Computed values

At the WC level, a (11-20)-oriented surface of InGaAsSb (space group R3m) (t_film = 6.4 Å) (remark: doubtful: it includes the strain energy of another functional's geometry) shows a surface energy σ of 0.4 J/m2.
At the LDA level, a neutral O interstitial in BN (space group Fmm2) (24-atom cell, B-rich) (remark: doubtful: it includes the strain energy of another functional's geometry) shows a defect formation energy of 1.2 eV.
According to LDA, Pt substituting for Ni in Ni2Cu3 (space group R-3m) (25% Pt) (remark: doubtful) has a total magnetization of the cell of 0.003 Bohr magnetons and a maximum local spin moment of 0.002 Bohr magnetons.
At the rev-vdW-DF2 level, HfSeTe (space group P-6m2) (with -0.5% equibiaxial strain applied parallel to (0001)) shows an electronic density of states near the Fermi level (within about 0.4 eV) of 0.454 states/eV per atom.